RbNaLi2Se2 in P4mm, constrained to the RbNaLi2S2 lattice
functional: DFT (PBEsol)
calculated smallest direct gap: 2.192 eV

Cs2TiF4Cl2 in C2/m, at 3 GPa
functional: HISS
calculated smallest direct gap: 5.549 eV

NaLiGa2Se4 in I-4
functional: DFT (PBEsol)
calculated smallest direct gap: 1.982 eV

matlockite-type PbFI
functional: RS-DDH
calculated smallest direct gap: 3.633 eV

BSi2P in I-42d, uniaxially strained by -1.2% along [100]
functional: r²SCAN50
calculated smallest direct gap: 2.898 eV

ZrAs2O6F2 in P-3m1
functional: M06
calculated smallest direct gap: 6.659 eV

Tl3ClBr2 in P-3m1
functional: PBEsol+SOC
calculated smallest direct gap: 1.623 eV

B2Al4P5As in P3m1, under biaxial strain of -0.75% in the (0001) plane
functional: hybrid DFT (HSE06)
calculated smallest direct gap: 1.509 eV
energy relative to the unstrained cell: 1.288 meV/atom
mean in-plane stress, positive in tension: -1.555 GPa